* monoclinic BaTiO₃ (C2/m), neutral H interstitial defect (Hᵢ), 30-atom supercell: r²SCAN+rVV10 calculated largest gap near EF 3.649 eV, calculated occupied-unoccupied gap 0.482 eV; vs experimental value: BaTiO3 (P4mm): band gap 3.3 eV (n-type)